First-principles data

When VGeBi [I4mm] is calculated with N12, the average volume per atom is 18.7 Å^3/atom.
We ran WC on HfTaB4 [Pmmm] (in the HfZrB4 lattice) and found that its calculated VBM–CBM gap is 0.00 eV.
We ran HSE03 on Sr3InO [Pm-3m] (+2% (001) biaxial strain, out-of-plane dimension fixed) and found that its near-Fermi-level density of states (DOS, window half-width ≈ 0.2 eV) is 0.728 states/eV per atom, its strain energy is 5.638 meV atom⁻¹ and its direction-averaged in-plane stress σip (positive for tension) is 1.536 GPa.
We ran PET-OMat-S+D3(BJ) (machine-learned potential) on MgCd2HgSe4 [Amm2] and found that its E_form is -0.61 eV atom⁻¹.
We ran HSE on TaFeNiAl [F-43m] and found that its near-Fermi-level density of states (DOS, window half-width ≈ 0.2 eV) is 0.128 states/eV per atom, its spin polarization near EF is 98.90 %, its Hill-averaged shear modulus GH is 111.5 GPa, its VRH-averaged elastic modulus E is 280.6 GPa, its stiffness matrix element C11 is 302.9 GPa and its stiffness matrix element C12 is 139.0 GPa.
We ran r²SCAN+rVV10 on Ni2BiPTe2 [Pm] and found that its mass density is 7.875 g cm⁻³, its average nearest-neighbor distance is 2.404 Å, its mean bond length at the P site for 3-fold coordination is 2.258 Å and its mean bond length at the Bi site for 3-fold coordination is 2.675 Å.
When Sr2IrAuC [P4/mmm] is calculated with LDA (remark: doubtful: it includes the strain energy of another functional's geometry), the E_form is -0.32 eV atom⁻¹.
We ran B3PW91 on Na8SeO3 [Pm-3m] and found that its calculated VBM–CBM gap is 3.26 eV.
When TlPN2 [Fd-3m] is calculated with GAM, the νH is 0.241, the vL (polycrystal) is 6.326 km/s, the polycrystalline transverse sound velocity is 3.696 km/s and the Debye temperature (elastic) is 514.2 K.
We ran HSE on Zr2PdAl3 [R-3m] (remark: without LO-TO splitting) and found that its ω_max(Γ) is 450 cm-1.
When I2Br [C2] is calculated with MACE-MPA-0+D3(BJ) (machine-learned potential), the average volume per atom is 41.2 Å^3/atom.
When NbFeCoSi [F-43m] is calculated with PBEsol+SOC, the near-Fermi-level density of states (DOS, window half-width ≈ 0.2 eV) is 0.322 states/eV per atom, the largest on-site spin moment is 1.094 μ_B and the maximum absolute local orbital moment is 0.039 μ_B.
When Y6C3Se2S [C2/m] (+1.5% equibiaxial strain in (001)) is calculated with HSE, the calculated VBM–CBM gap is 0.50 eV.
When CaO2 [Pna21] (-1% biaxial strain in the (001) plane) is calculated with r²SCAN, the maximum distance from Ca to its first-shell neighbors is 2.455 Å and the out-of-plane strain ε⊥ for the (001) orientation is 0.950 %.
We ran GGA-PBEsol on Ti3HfCu2 [P4/mmm] and found that its average volume per atom is 15.7 Å^3/atom.
When Li4OI2 [I4/mmm] is calculated with LDA, the low-frequency dielectric constant is 10.9.